DFT results

According to HSE06 on r2SCAN+rVV10 geometries, GaN:Y (16.7 cat%), layered hexagonal structure with the layers fixed flat (zero pressure, one Ga40Y8N48 SQS) (remark: this method missed its lab check) has a calculated band gap (counting any defect levels) of 2.36 eV.
According to HSE06 on r2SCAN+rVV10 geometries, polar ZrO2 (Pca2_1, No. 29) with 12.5% La occupancy of the cation positions, the dopants grouped on adjoining sites and 3.12% of the O positions left empty to compensate (supercell of Zr28La4O62, σij = 0 for all components) (remark: not checked against measurements; the polar phase is strongly distorted) has a calculated band gap (counting any defect levels) of 5.09 eV.
According to r2SCAN+rVV10, Ti-doped m-ZrO2 (P21/c), 6.25 cat% Ti (epitaxially strained to the (111) plane of the polar phase at -2% biaxial strain, in its own lowest-energy orientation, single Zr30Ti2O64 SQS) (remark: not checked against measurements; the monoclinic phase is strongly distorted) has a calculated band gap (counting any defect levels) of 3.76 eV.
According to HSE06 on r2SCAN+rVV10 geometries, perovskite-type SrTiO3 in which cerium replaces 1 of the titanium atoms in 4 formula units (P1 crystal, free of mechanical stress) (remark: not checked against measurements) has a calculated band gap of 3.97 eV.
At the r2SCAN+rVV10 level, tetragonal (P42/nmc) Hf0.5Zr0.5O2 with Gd on 3.12% of the cation sites and F on 1.56% of the anion sites (stress-free, one quasi-random Zr16Hf15GdO63F cell) (remark: not checked against measurements; 4f levels left out) shows a calculated band gap (counting any defect levels) of 4.77 eV.
At the r²SCAN level, (Y, F)-codoped Hf0.5Zr0.5O2 in the antipolar Pbca structure (6.25% cation and 3.12% anion substitution, respectively) (zero pressure, one Hf15Zr15Y2O62F2 SQS) (remark: not checked against measurements) shows a calculated band gap (counting any defect levels) of 4.50 eV.
At the LDA level, polar o-Hf0.5Zr0.5O2 with 6.25% of the cations replaced by Ge ((001) layer biaxially strained by 0%, one Hf15Zr15Ge2O64 quasirandom cell, no configurational averaging) (remark: not checked against measurements) shows a calculated band gap (counting any defect levels) of 3.74 eV.
According to LDA, tetragonal (P42/nmc) ZrO2 with Al on 6.25% of the cation sites, compensating vacancies on 1.56% of the O sites and uncompensated vacancies on 1.56% of the O sites (stress-free, one quasi-random Zr30Al2O62 cell) (remark: not checked against measurements) has a calculated band gap (counting any defect levels) of 1.13 eV.
At the PBEsol level, rock-salt Al0.83Sc0.17N doped with 4.17 at.% Y (cation basis) (zero pressure, one Al38Sc8Y2N48 SQS) (remark: the same calculation in HSE06 missed its lab check) shows a calculated band gap (counting any defect levels) of 1.66 eV.
According to HSE06 on r2SCAN+rVV10 geometries, P21/c ZrO2 with 18.8% of the cations replaced by Dy, charge-balanced by O vacancies at 4.69% site concentration (zero pressure, one Zr26Dy6O61 SQS) (remark: not checked against measurements; 4f levels left out) has a calculated band gap (counting any defect levels) of 5.16 eV.
According to DD-PBE0 on r2SCAN+rVV10 geometries, anatase TiO2 with 2 Zn for Ti and 4 Ta for Ti in 12 formula units (lowest arrangement found, stress-free, space group P-1) (remark: not checked against measurements) has a calculated band gap of 4.25 eV.
According to LDA, non-polar orthorhombic (Pbcn) HfO2 with Gd on 3.12% of the cation sites and Nb on 3.12% of the cation sites (stress-free, one quasi-random Hf30GdNbO64 cell) (remark: not checked against measurements; 4f levels left out) has a calculated band gap (counting any defect levels) of 3.72 eV.
According to r2SCAN+rVV10, monoclinic (P21/c) ZrO2 with Ba on 6.25% of the cation sites and compensating vacancies on 3.12% of the O sites (clamped to the polar phase's (001) plane at +2% biaxial strain, in its own lowest orientation, one quasi-random Zr30Ba2O62 cell) (remark: not checked against measurements) has a calculated band gap (counting any defect levels) of 4.14 eV.
According to HSE06 on r2SCAN+rVV10 geometries, tetragonal (P42/nmc) ZrO2 with Gd on 12.5% of the cation sites and Ta on 12.5% of the cation sites (stress-free, one quasi-random Zr24Gd4Ta4O64 cell) (remark: not checked against measurements; 4f levels left out) has a calculated band gap (counting any defect levels) of 5.40 eV.
At the PBEsol level, NaCl-type MgO with 6 Be substituted for Mg per 16 formula units (minimum-energy configuration among those examined, symmetry P1, at zero applied stress) (remark: not checked against measurements; the rock-salt cell is probably only metastable; the rock-salt cell is far from its ideal form) shows a calculated band gap of 3.72 eV.
At the HSE06 level, lithium- and scandium-codoped wurtzite ZnO, with 4.17% and 4.17% of cation sites occupied, respectively (zero pressure, one Zn44Li2Sc2O48 SQS) (remark: this method missed its lab check) shows a calculated band gap (counting any defect levels) of 2.66 eV.
According to r2SCAN+rVV10, Pbca HfO2 with 6.25% Sn cation-site substitution and 1.56% uncompensated O-site vacancies (zero pressure, one Hf30Sn2O63 SQS) (remark: not checked against measurements) has a calculated band gap (counting any defect levels) of 2.97 eV.
At the r²SCAN level, magnesium- and hafnium-codoped wurtzite AlN, with 8.33% and 8.33% of cation sites occupied, respectively ((0001) layer biaxially strained by -2%, one Al40Mg4Hf4N48 quasirandom cell, no configurational averaging) (remark: the same calculation in HSE06 missed its lab check) shows a calculated band gap (counting any defect levels) of 3.22 eV.
According to HSE06 on r2SCAN+rVV10 geometries, a 7-layer stack of H-MoTe2 in AbA BcB CaC AbA BcB CaC AbA stacking (bottom-up stacking notation, uppercase anions) (remark: not checked against measurements) has a calculated band gap of 1.17 eV.
According to HSE06 on r2SCAN+rVV10 geometries, Sr-substituted polar orthorhombic HfO2 with Sr on 3.12% of cation sites and 1.56% of the O sites vacant to compensate it (epitaxially strained to the (001) plane of the polar phase at +1% biaxial strain, in its own lowest-energy orientation, single Hf31SrO63 SQS) (remark: not checked against measurements) has a calculated band gap (counting any defect levels) of 5.30 eV.
At the HSE06 level, monoclinic (P21/c) ZrO2 with Pb on 6.25% of the cation sites and compensating vacancies on 3.12% of the O sites (stress-free, one quasi-random Zr30Pb2O62 cell) (remark: not checked against measurements) shows a calculated band gap (counting any defect levels) of 3.97 eV.
According to HSE06 on r2SCAN+rVV10 geometries, scandium and fluorine co-doped monoclinic ZrO2 (P21/c) with cation-site and anion-site dopant fractions of 6.25% and 3.12% respectively (zero pressure, one Zr30Sc2O62F2 SQS) (remark: not checked against measurements) has a calculated band gap (counting any defect levels) of 5.28 eV.
At the DD-PBE0 on r2SCAN+rVV10 geometries level, a periodic (111) heterostructure of alternating SrTiO3 and CaTiO3 perovskite layers (1 and 1 cation planes in turn, stress-free, space group Pmn21) (remark: not checked against measurements) shows a calculated band gap of 3.72 eV.
According to HSE06 on r2SCAN+rVV10 geometries, the Ca2ZrO4 member of the Ruddlesden-Popper homologous series ((001) film under +2% biaxial strain, Pbca) (remark: not checked against measurements) has a calculated band gap of 5.41 eV.